First-principles data

SOGGA predicts that the (10-10) face of Cu₃Ni₃Ti₂ in R32 (d_slab = 3.9 Å) (remark: doubtful: it includes the strain energy of another functional's geometry) has a surface formation energy of 2.30 J/m2.
GGA-PBEsol predicts that the (0001) face of Ni₆Sc₂Si in P-3m1 (d_slab = 15.9 Å) has a surface formation energy of 1.82 J/m2.
LDA+SOC predicts that the (110) face of CoFe₂ in I4/mmm (d_slab = 4.0 Å) (remark: doubtful: it includes the strain energy of another functional's geometry) has a surface formation energy of 2.82 J/m2.
PBEsol+D3 gives the (110) surface of AgZnTe2 in I-42d (8.8 Å film) (remark: doubtful: it includes the strain energy of another functional's geometry) a surface formation energy of 0.53 J/m2.
HSE06 hybrid DFT gives the (11-20) face of Sn₂Pb₃Se₂Te₃ in R3m (d_slab = 6.6 Å) a surface formation energy of 0.36 J/m2.
r2SCAN meta-GGA predicts that the (010) face of BiCuBaSe₃ in P2₁/m (d_slab = 8.3 Å) has a surface formation energy of 0.42 J/m2.
PBEsol+D3(BJ) gives the (001) face of BiCuSrS₃ in P2₁/m (d_slab = 8.4 Å) (remark: doubtful: it includes the strain energy of another functional's geometry) a surface formation energy of 0.71 J/m2.
DFT-LDA predicts that the (110) face of Pt₂ScSi in Cmcm (d_slab = 6.9 Å) (remark: doubtful: it includes the strain energy of another functional's geometry) has a surface formation energy of 2.28 J/m2.
GGA-PBEsol predicts that the (11-20) surface of Y3PSe2 in P-3m1 (8.0 Å film) has a surface formation energy of 1.24 J/m2.
optB88-vdW predicts that the (110) face of RuWTa₄ in P4/mmm (d_slab = 9.0 Å) (remark: doubtful: it includes the strain energy of another functional's geometry) has a surface formation energy of 2.97 J/m2.
SevenNet-l3i5 (machine-learned potential) gives the (0001) face of Co₃Fe₂ in R-3m (d_slab = 12.1 Å) a surface formation energy of 2.51 J/m2.
GGA-PBEsol predicts that the (100) face of WHfBaN₄ in P2₁/m (d_slab = 10.8 Å) has a surface formation energy of 1.07 J/m2.
HSE06 hybrid DFT gives the (10-10) face of Al₃RhLa₃Ge₂ in P-62m (d_slab = 18.7 Å) (remark: doubtful: it includes the strain energy of another functional's geometry) a surface formation energy of 1.02 J/m2.
optPBE-vdW gives the (110) face of CuPdYLa in F-43m (d_slab = 7.5 Å) (remark: doubtful: it includes the strain energy of another functional's geometry) a surface formation energy of 0.98 J/m2.
MACE-MPA-0 (machine-learned potential) gives the (100) face of AuPd₅ in C2/m (d_slab = 9.0 Å) a surface formation energy of 1.25 J/m2.
r2SCAN meta-GGA predicts that the (110) face of CoSnGe in F-43m (d_slab = 6.2 Å) has a surface formation energy of 1.02 J/m2.
EAM (force field) gives the (100) face of NiCo₂Ta in I-4m2 (d_slab = 9.0 Å) a surface formation energy of 2.18 J/m2.
HSE06 hybrid DFT gives the (10-10) face of RuTiP in P-62m (d_slab = 21.5 Å) (remark: doubtful: it includes the strain energy of another functional's geometry) a surface formation energy of 2.70 J/m2.
HSE06 hybrid DFT gives the (110) face of ZnRuSc₄ in P4/mmm (d_slab = 9.1 Å) (remark: doubtful: it includes the strain energy of another functional's geometry) a surface formation energy of 1.55 J/m2.
HSEsol gives the (101) face of AuMgBa in P4/nmm (d_slab = 11.9 Å) (remark: doubtful: it includes the strain energy of another functional's geometry) a surface formation energy of 0.67 J/m2.
GGA-PBEsol predicts that the (10-10) face of Al₃CoLa₃Si₂ in P-62m (d_slab = 18.4 Å) has a surface formation energy of 1.16 J/m2.
r2SCAN meta-GGA predicts that the (11-20) face of Ga₄PdRh₂Y in R-3m (d_slab = 8.4 Å) has a surface formation energy of 1.36 J/m2.
r2SCAN meta-GGA predicts that the (001) surface of Au5Zn2Al2 in C2/m (10.4 Å film) (remark: doubtful: the cells may differ in a second way, such as a distortion that only some of them made, so their differences needn't come from the stated change) has a surface formation energy of 0.67 J/m2.
PET-OMAD-S (machine-learned potential) gives the (001) surface of Mg2PdSn2 in I41/amd (4.9 Å film) a surface formation energy of 0.74 J/m2.